Simulation summary

## stannite Cu2CdSnTe4, N_{Te} defect, at the defect's most favorable μ limit
r2SCAN+rVV10 with HSE06 band edges results
formation energy with Fermi level in mid gap: 2.99 eV

## CsKZrS3 (C2/c), Al_{Zr} defect, at the defect's most favorable μ limit
r2SCAN+rVV10 with HSE06 band edges results
formation energy with Fermi level in mid gap: 0.63 eV

## orthorhombic lanthanum rhodate, Rh_{i} defect, at the defect's most favorable μ limit
r2SCAN with HSE06 band edges results
formation energy with Fermi level in mid gap: 5.40 eV

## MgMoO4·H2O (P-1), Va_{H} defect, 2i site at (0.42, 0.91, 0.81), under the growth conditions most favorable for the defect
r2SCAN with HSE06 band edges results
formation energy with Fermi level in mid gap: 1.51 eV

## ordered Ba0.5Sr0.5O (R-3m), O_{i} defect, at the defect's most favorable μ limit
r2SCAN with HSE06 band edges results
formation energy with Fermi level in mid gap: 1.16 eV

## tetragonal strontium stannate, Li_{Sr} defect, at the defect's most favorable μ limit
r2SCAN with HSE06 band edges results
formation energy with Fermi level in mid gap: 1.70 eV

## low clinoenstatite magnesium metasilicate, Mg_{i} defect, at the defect's most favorable μ limit
r2SCAN with HSE06 band edges results
remark: further charges may be stable
formation energy with Fermi level in mid gap: 1.36 eV

## SrCaMgSbAs (Cmc21), Li_{Ca} defect, at the defect's most favorable μ limit
r2SCAN+rVV10 with HSE06 band edges results
formation energy with Fermi level in mid gap: 1.13 eV

## Ca2TiO4 (Pnma), Ca on Ti's site, in the growth that favours it most
r2SCAN with HSE06 band edges results
remark: further charges may be stable
formation energy with Fermi level in mid gap: 2.59 eV

## BaBi2O4 (C2/m), O vacancy, site 4i at 0.34 0 0.58, in the growth that favours it most
r2SCAN+rVV10 with HSE06 band edges results
formation energy with Fermi level in mid gap: 0.27 eV

## BaSi6ON8 (Imm2), Al_{Si} defect, 4d site at (0, 0.34, 0.46), at the chemical potential limit giving the lowest defect formation energy
r2SCAN with HSE06 band edges results
remark: further charges may be stable
formation energy with Fermi level in mid gap: 0.22 eV

## BaCu2GeS4 (P3121), F on S's site, site 6c at 0.05 0.53 0.05, in the growth that favours it most
r2SCAN with HSE06 band edges results
formation energy with Fermi level in mid gap: 1.79 eV